According to DFT-PBEsol, Fe₃Co₃Pd₂ (#69) has a lowest optical phonon at the zone centre (negative if imaginary) of 80.13 cm⁻¹.
At the DFT-HSE06 level, GaInPAs (#25) shows a formation energy of -0.39 eV per atom.